Relaxed structures from a DFT study of one Pb atom on free-standing monolayer 1H-WSe2 with O in place of one Se of the upper face

They can include metastable forms and reference structures, such as a clean host or a free molecule. Learned potentials proposed many of the starting structures, and made any amorphous part.

A slab (OPbSe53W27), relaxed in r2SCAN+rVV10:
82
Lattice="14.8463 8.5715 0 -14.8463 8.5715 0 0 0 17" pbc="T T F"
Se 14.841 8.569 5.861
Se -1.662 2.847 6.032
Se 1.652 2.847 6.033
Se -11.555 8.58 6.033
Se 11.545 8.58 6.032
Se -1.644 14.281 6.032
Se 1.634 14.281 6.032
Se 4.948 2.858 6.075
Se -6.606 5.716 6.086
Se -3.307 5.708 6.08
Se -0.005 5.711 6.071
Se 3.296 5.708 6.081
Se 6.595 5.716 6.086
Se 9.894 5.713 6.071
Se -8.256 8.573 6.081
Se -4.954 8.569 6.092
Se -1.657 8.566 6.086
Se 1.646 8.566 6.086
Se 4.944 8.57 6.092
Se 8.245 8.573 6.08
Se -6.6 11.427 6.086
Se -3.3 11.427 6.08
Se -0.005 11.421 6.075
Se 3.289 11.427 6.08
Se 6.589 11.427 6.086
Se 9.888 11.429 6.075
Se 4.942 14.285 6.071
W 1.566 0.905 7.639
W 13.269 9.477 7.639
W -0.005 15.326 7.639
W -3.29 3.788 7.728
W -0.005 3.774 7.71
W 3.28 3.788 7.728
W 6.595 3.808 7.748
W -8.263 6.67 7.745
W -1.655 6.654 7.745
W 1.644 6.653 7.745
W 8.253 6.67 7.745
W 11.571 6.681 7.71
W -9.927 9.52 7.728
W -0.005 9.52 7.748
W 9.916 9.52 7.728
W -4.944 12.385 7.745
W -1.645 12.401 7.728
W 1.634 12.401 7.728
W 4.934 12.385 7.745
W 8.241 12.38 7.748
W 3.265 15.253 7.71
W -4.953 6.659 7.753
W 4.943 6.659 7.753
W -6.609 9.524 7.753
W -3.3 9.525 7.753
W 3.29 9.525 7.753
W 6.598 9.524 7.753
O 14.841 8.569 8.71
Se -1.613 2.765 9.373
Se 1.602 2.766 9.373
Se 4.928 2.846 9.401
Se -6.612 5.713 9.414
Se -3.295 5.686 9.408
Se -0.005 5.674 9.397
Se 3.285 5.686 9.409
Se 6.601 5.713 9.414
Se 9.925 5.731 9.397
Se -11.651 8.578 9.373
Se -8.281 8.575 9.408
Se -4.954 8.569 9.417
Se -1.652 8.562 9.414
Se 1.641 8.562 9.414
Se 4.944 8.57 9.417
Se 8.27 8.575 9.409
Se 11.641 8.578 9.373
Se -6.599 11.433 9.414
Se -3.286 11.448 9.408
Se -0.005 11.445 9.401
Se 3.275 11.448 9.408
Se 6.588 11.433 9.414
Se 9.909 11.417 9.401
Se 4.911 14.303 9.397
Se -1.598 14.365 9.373
Se 1.588 14.365 9.373
Pb 14.84 8.569 11.139

A slab (OPbSe53W27), relaxed in r2SCAN+rVV10:
82
Lattice="14.8463 8.5715 0 -14.8463 8.5715 0 0 0 17" pbc="T T F"
Se 0.024 17.123 5.355
Se -1.641 2.838 5.579
Se 1.686 2.833 5.561
Se -9.875 5.7 5.602
Se -6.58 5.705 5.627
Se -3.284 5.708 5.607
Se 0.022 5.714 5.591
Se 3.321 5.698 5.622
Se 6.619 5.705 5.627
Se -11.531 8.574 5.573
Se -8.232 8.563 5.62
Se -4.931 8.562 5.631
Se -1.632 8.557 5.629
Se 1.673 8.56 5.627
Se 4.97 8.559 5.633
Se 8.272 8.563 5.624
Se 11.565 8.569 5.561
Se -9.871 11.421 5.612
Se -6.578 11.416 5.628
Se -3.276 11.416 5.62
Se 0.02 11.408 5.611
Se 3.315 11.416 5.622
Se 6.614 11.415 5.627
Se 9.903 11.417 5.599
Se -4.934 14.27 5.603
Se -1.617 14.266 5.571
Se 1.657 14.265 5.57
W 0.042 3.789 7.226
W 13.315 9.429 7.157
W -13.284 9.456 7.167
W -3.26 15.24 7.236
W 3.298 15.236 7.238
W 0.022 15.339 7.168
W -3.297 3.792 7.254
W 3.308 3.772 7.269
W -1.627 6.635 7.28
W 1.662 6.644 7.282
W -8.242 6.658 7.282
W -4.923 6.652 7.29
W 4.967 6.65 7.294
W 8.28 6.656 7.284
W -9.901 9.516 7.27
W -6.587 9.512 7.294
W -3.279 9.517 7.293
W 0.022 9.513 7.289
W 3.317 9.516 7.295
W 6.623 9.513 7.294
W 9.949 9.519 7.268
W -8.23 12.37 7.29
W -4.92 12.376 7.284
W -1.616 12.384 7.27
W 1.654 12.386 7.27
W 4.96 12.379 7.284
W 8.27 12.364 7.286
O 0.018 17.124 8.2
Se -4.909 2.838 8.947
Se -1.593 2.761 8.851
Se 1.623 2.755 8.896
Se -9.914 5.723 8.935
Se -6.586 5.704 8.949
Se -3.27 5.673 8.949
Se 0.02 5.659 8.937
Se 3.306 5.675 8.946
Se -1.628 8.546 8.95
Se -11.631 8.57 8.89
Se -8.259 8.562 8.948
Se 8.302 8.566 8.945
Se 11.673 8.568 8.897
Se -9.895 11.407 8.945
Se -3.262 11.438 8.949
Se 0.019 11.434 8.945
Se 3.301 11.44 8.948
Se -4.892 14.294 8.934
Se -1.572 14.354 8.89
Se 1.612 14.354 8.893
Se 6.627 5.705 8.955
Se -4.93 8.559 8.957
Se 1.667 8.551 8.954
Se 4.97 8.559 8.96
Se -6.574 11.423 8.954
Se 6.614 11.424 8.954
Pb -1.667 2.877 11.645

A slab (OPbSe53W27), relaxed in r2SCAN+rVV10:
82
Lattice="14.8463 8.5715 0 -14.8463 8.5715 0 0 0 17" pbc="T T F"
Pb -1.72 2.929 5.429
Se -0.006 17.12 7.974
Se -1.665 2.827 8.23
Se 1.654 2.827 8.182
Se -6.601 5.694 8.239
Se -3.306 5.686 8.228
Se -0.003 5.692 8.211
Se 3.296 5.687 8.234
Se 6.595 5.695 8.236
Se -4.953 8.549 8.242
Se -1.655 8.543 8.239
Se 1.649 8.547 8.236
Se 4.947 8.549 8.241
Se -11.556 8.565 8.184
Se -8.255 8.553 8.23
Se 8.252 8.555 8.233
Se 11.55 8.564 8.18
Se -9.896 11.411 8.222
Se -6.6 11.405 8.236
Se -3.298 11.406 8.229
Se -0.004 11.398 8.22
Se 3.292 11.407 8.23
Se 6.594 11.406 8.236
Se 9.89 11.413 8.219
Se -4.954 14.261 8.213
Se -1.639 14.258 8.184
Se 1.633 14.258 8.18
Se 4.949 14.262 8.211
W -13.305 9.446 9.784
W 13.295 9.416 9.793
W 3.275 15.226 9.848
W 0.001 15.33 9.782
W -3.32 3.781 9.895
W 0.02 3.778 9.865
W 3.286 3.762 9.882
W -8.265 6.648 9.893
W -4.946 6.641 9.906
W -1.65 6.625 9.896
W 1.64 6.634 9.896
W 4.944 6.64 9.904
W 8.257 6.645 9.893
W -9.924 9.506 9.88
W -6.609 9.501 9.903
W -3.301 9.507 9.903
W -0.002 9.503 9.898
W 3.294 9.506 9.903
W 6.6 9.503 9.903
W 9.924 9.51 9.882
W -8.253 12.359 9.898
W -4.943 12.367 9.893
W -1.638 12.375 9.88
W 1.631 12.376 9.879
W 4.937 12.368 9.892
W 8.246 12.355 9.901
W -3.284 15.23 9.851
O 0.003 17.111 10.824
Se -1.613 2.746 11.496
Se 1.611 2.741 11.516
Se -11.65 8.557 11.502
Se 11.638 8.554 11.515
Se -4.917 14.282 11.544
Se -1.595 14.343 11.503
Se 1.591 14.342 11.504
Se 4.91 14.284 11.544
Se -6.611 5.694 11.562
Se -3.294 5.674 11.571
Se -0.001 5.66 11.557
Se 3.285 5.665 11.557
Se 6.604 5.694 11.564
Se -1.65 8.541 11.561
Se 1.645 8.543 11.564
Se 4.946 8.55 11.568
Se -8.281 8.553 11.558
Se -4.954 8.551 11.568
Se 8.275 8.553 11.555
Se -9.915 11.397 11.555
Se -6.597 11.413 11.562
Se -3.285 11.429 11.558
Se -0.003 11.424 11.554
Se 3.278 11.429 11.556
Se 6.588 11.413 11.563
Se 9.902 11.396 11.567

A slab (OPbSe53W27), relaxed in r2SCAN+rVV10:
82
Lattice="14.8463 8.5715 0 -14.8463 8.5715 0 0 0 17" pbc="T T F"
Pb -14.827 8.58 5.326
Se -0.001 0.023 8.107
Se -4.957 2.884 8.331
Se -1.664 2.867 8.29
Se 1.661 2.867 8.29
Se 4.954 2.884 8.331
Se -9.9 5.738 8.323
Se -6.601 5.74 8.343
Se -3.302 5.733 8.338
Se -0.001 5.736 8.323
Se 3.3 5.732 8.338
Se 6.598 5.74 8.343
Se 9.898 5.738 8.323
Se -11.553 8.612 8.29
Se -8.253 8.599 8.338
Se -4.95 8.595 8.35
Se -1.653 8.592 8.343
Se 1.65 8.592 8.343
Se 4.947 8.595 8.35
Se 8.25 8.599 8.338
Se 11.55 8.612 8.29
Se -0.001 11.444 8.331
Se -6.597 11.452 8.343
Se -3.295 11.453 8.338
Se 3.293 11.453 8.338
Se 6.594 11.452 8.343
Se -1.633 14.304 8.29
Se 1.631 14.304 8.29
W -1.569 0.928 9.903
W 1.566 0.928 9.903
W -0.001 15.356 9.903
W -6.601 3.833 10.006
W -3.291 3.812 9.989
W -0.001 3.801 9.959
W 3.288 3.812 9.989
W 6.598 3.833 10.006
W -11.576 6.706 9.959
W -8.261 6.694 10.001
W -4.948 6.684 10.01
W -1.649 6.678 10.001
W 1.646 6.678 10.001
W 4.945 6.684 10.01
W 8.258 6.694 10.001
W 11.573 6.705 9.959
W -9.922 9.549 9.989
W -6.606 9.548 10.01
W -0.001 9.546 10.006
W 6.603 9.548 10.01
W 9.919 9.549 9.989
W -3.297 9.552 10.01
W 3.294 9.551 10.01
W -4.941 12.412 10.001
W -1.638 12.423 9.989
W 1.635 12.423 9.989
W 4.938 12.412 10.001
O -0.001 0.023 10.904
Se -1.612 2.796 11.621
Se 1.609 2.796 11.622
Se -0.001 5.695 11.65
Se -9.935 5.758 11.65
Se 9.933 5.758 11.65
Se -11.64 8.603 11.622
Se 11.638 8.603 11.621
Se -1.598 14.384 11.622
Se 1.595 14.384 11.622
Se -4.936 2.872 11.661
Se 4.933 2.872 11.661
Se -6.609 5.74 11.671
Se -3.29 5.712 11.666
Se 3.287 5.712 11.666
Se 6.606 5.739 11.671
Se -8.277 8.599 11.666
Se -4.95 8.595 11.674
Se -1.648 8.586 11.671
Se 1.645 8.586 11.671
Se 4.947 8.595 11.674
Se 8.274 8.599 11.666
Se -6.593 11.459 11.671
Se -3.283 11.473 11.666
Se -0.001 11.469 11.661
Se 3.281 11.473 11.666
Se 6.591 11.459 11.671

A slab (OPbSe53W27), relaxed in r2SCAN+rVV10:
82
Lattice="14.8463 8.5715 0 -14.8463 8.5715 0 0 0 17" pbc="T T F"
Se -0.42 16.871 6.579
Se 11.305 8.489 6.815
Se -1.835 14.126 6.828
Se -1.659 2.82 6.943
Se 9.765 5.637 6.911
Se 3.308 5.987 6.879
Se -8.02 8.441 6.872
Se 8.149 8.553 6.933
Se -3.367 11.355 6.929
Se -0.032 11.447 6.947
Se 9.888 11.393 6.943
Se 1.618 14.31 6.937
Se 1.732 3.144 6.956
Se -6.53 5.644 6.965
Se -9.833 5.692 6.959
Se -3.266 5.672 6.971
Se 6.531 5.706 6.96
Se 0.008 5.793 6.959
Se -11.327 8.509 6.98
Se -4.883 8.507 6.963
Se -1.643 8.572 6.955
Se 1.624 8.671 6.968
Se 4.927 8.67 6.964
Se -6.643 11.374 6.959
Se 6.599 11.44 6.953
Se 3.281 11.486 6.972
Se -9.95 11.389 7.052
W 11.422 6.603 8.531
W 12.918 9.33 8.48
W -0.26 15.1 8.479
Pb 0.784 0.791 8.637
W -3.294 3.741 8.614
W 6.597 3.807 8.64
W -0.045 3.92 8.629
W -8.142 6.612 8.643
W -4.901 6.609 8.64
W 8.172 6.65 8.606
W -1.637 6.685 8.636
W 1.653 6.787 8.646
W 4.941 6.781 8.642
W -6.516 9.459 8.64
W -3.285 9.492 8.629
W 9.81 9.466 8.591
W -0.034 9.57 8.63
W 3.274 9.601 8.642
W 6.577 9.562 8.63
W -5.001 12.321 8.605
W -1.749 12.338 8.589
W 8.267 12.331 8.63
W 1.6 12.443 8.612
W 4.974 12.392 8.635
W 3.349 15.155 8.626
W 3.322 4.299 8.657
W -9.479 9.27 8.654
W -11.739 10.355 8.675
O -0.619 16.738 9.675
Se -1.645 2.698 10.219
Se -5.018 14.244 10.247
Se -1.795 14.23 10.24
Se 1.517 14.4 10.212
Se 1.722 3.171 10.347
Se -6.526 5.63 10.313
Se -3.258 5.644 10.294
Se -9.848 5.689 10.311
Se 6.566 5.721 10.3
Se -0.004 5.783 10.317
Se -11.311 8.481 10.325
Se -4.871 8.514 10.312
Se 8.194 8.548 10.286
Se 11.417 8.468 10.256
Se -1.644 8.582 10.31
Se 1.614 8.683 10.314
Se 4.939 8.678 10.314
Se -9.932 11.399 10.263
Se -6.611 11.396 10.299
Se -3.347 11.397 10.287
Se 6.606 11.436 10.312
Se 9.908 11.359 10.28
Se -0.052 11.485 10.274
Se 3.259 11.512 10.292
Se 3.315 6.001 10.419
Se -8.005 8.439 10.421

A slab (OPbSe53W27), relaxed in r2SCAN+rVV10:
82
Lattice="14.8463 8.5715 0 -14.8463 8.5715 0 0 0 17" pbc="T T F"
Se 0.075 0.224 6.51
Se 1.67 3.185 6.563
Se -2.123 13.999 6.585
Se -1.668 2.909 6.732
Se 5.17 14.148 6.702
Se 4.917 2.862 6.764
Se -6.535 5.644 6.807
Se 9.702 5.637 6.804
Se -3.3 5.702 6.796
Se 6.521 5.705 6.803
Se -0.038 5.839 6.758
Se 3.294 5.829 6.779
Se -8.269 8.521 6.789
Se -5.006 8.505 6.807
Se 8.258 8.534 6.829
Se 11.584 8.527 6.842
Se -11.58 8.55 6.756
Se -1.692 8.595 6.812
Se 1.63 8.638 6.825
Se 4.956 8.593 6.823
Se -3.45 11.305 6.822
Se -6.687 11.369 6.809
Se 3.339 11.408 6.826
Se 6.657 11.353 6.826
Se 9.92 11.37 6.819
Se 1.874 14.196 6.766
Se -0.056 11.456 6.863
W 1.609 1.45 8.265
W 1.403 16.129 8.306
W -1.521 1.028 8.369
W 0.002 3.913 8.382
W 3.272 3.898 8.412
W -11.164 6.45 8.441
W -9.924 9.524 8.423
W -3.273 3.796 8.46
W 6.518 3.789 8.465
W 11.29 6.548 8.5
W -8.182 6.601 8.47
W -4.939 6.615 8.482
W 8.139 6.627 8.494
W -1.679 6.691 8.465
W 1.624 6.72 8.457
W 4.919 6.697 8.482
W -3.39 9.437 8.492
W -6.661 9.462 8.475
W -0.048 9.542 8.495
W 3.317 9.535 8.5
W 6.625 9.481 8.504
W 9.931 9.475 8.489
W -1.849 12.222 8.518
W -5.079 12.308 8.494
W 1.68 12.314 8.496
W 5.036 12.338 8.492
W 8.291 12.327 8.49
Pb -0.8 14.934 8.604
O 0.192 0.392 9.347
Se -11.702 8.571 9.976
Se 4.862 2.839 10.101
Se -1.575 2.851 10.09
Se 1.617 3.027 10.137
Se -3.281 5.68 10.145
Se -0.025 5.759 10.111
Se 3.264 5.761 10.127
Se -8.32 8.536 10.122
Se 1.627 8.596 10.145
Se 11.686 8.554 10.076
Se -6.718 11.362 10.149
Se -0.041 11.44 10.149
Se 9.953 11.38 10.144
Se 1.839 14.303 10.108
Se -9.707 5.616 10.236
Se 9.688 5.634 10.188
Se -6.545 5.657 10.157
Se 6.504 5.68 10.159
Se -5.023 8.498 10.16
Se 8.274 8.531 10.169
Se -1.691 8.562 10.158
Se 4.95 8.572 10.172
Se -3.474 11.28 10.182
Se 3.338 11.423 10.173
Se 6.659 11.367 10.17
Se -2.176 13.96 10.49

A slab (OPbSe53W27), relaxed in r2SCAN+rVV10:
82
Lattice="14.8463 8.5715 0 -14.8463 8.5715 0 0 0 17" pbc="T T F"
Pb -11.466 8.602 5.431
Se -0.026 0.025 7.973
Se -4.983 2.885 8.219
Se -1.688 2.871 8.183
Se 1.632 2.867 8.179
Se 4.93 2.881 8.218
Se -9.925 5.736 8.21
Se -6.63 5.742 8.238
Se -3.329 5.733 8.228
Se -0.028 5.74 8.211
Se 3.273 5.728 8.232
Se 6.571 5.738 8.235
Se 9.867 5.735 8.21
Se -11.576 8.608 8.229
Se -8.279 8.6 8.227
Se -4.976 8.595 8.241
Se -1.679 8.593 8.235
Se 1.625 8.592 8.234
Se 4.921 8.593 8.24
Se 8.223 8.598 8.229
Se 11.521 8.609 8.179
Se -6.624 11.45 8.238
Se -0.026 11.445 8.221
Se -3.321 11.453 8.228
Se 3.267 11.453 8.232
Se 6.568 11.45 8.235
Se -1.66 14.306 8.183
Se 1.612 14.305 8.18
W -1.58 0.914 9.781
W 1.497 0.93 9.793
W -0.025 3.809 9.85
W 11.539 6.702 9.846
W -0.023 15.379 9.782
W -6.626 3.83 9.897
W -3.32 3.812 9.878
W 3.264 3.802 9.881
W 6.567 3.833 9.9
W -8.294 6.697 9.895
W -4.972 6.686 9.902
W -1.675 6.678 9.891
W 1.617 6.678 9.892
W 4.92 6.684 9.902
W 8.233 6.692 9.891
W -6.631 9.543 9.905
W -0.026 9.547 9.897
W 3.269 9.55 9.902
W 6.576 9.546 9.901
W -9.921 9.565 9.894
W -3.323 9.553 9.902
W 9.893 9.551 9.878
W -4.966 12.413 9.892
W -1.662 12.421 9.879
W 1.605 12.425 9.881
W 4.916 12.415 9.894
W 3.252 15.245 9.864
O -0.039 0.022 10.823
Se -1.637 2.79 11.501
Se 1.579 2.796 11.514
Se -0.029 5.698 11.543
Se 9.906 5.758 11.543
Se -11.671 8.604 11.495
Se 11.616 8.603 11.503
Se -1.621 14.391 11.5
Se 1.559 14.385 11.514
Se -4.961 2.871 11.553
Se 4.909 2.879 11.566
Se -6.634 5.739 11.56
Se -3.316 5.711 11.557
Se 3.26 5.709 11.554
Se 6.58 5.74 11.562
Se -9.954 5.751 11.556
Se -8.295 8.596 11.57
Se -4.973 8.594 11.567
Se -1.674 8.586 11.561
Se 1.62 8.585 11.562
Se 4.921 8.593 11.567
Se 8.249 8.598 11.555
Se -6.619 11.458 11.561
Se -3.308 11.475 11.557
Se -0.028 11.468 11.553
Se 3.254 11.474 11.556
Se 6.567 11.455 11.562
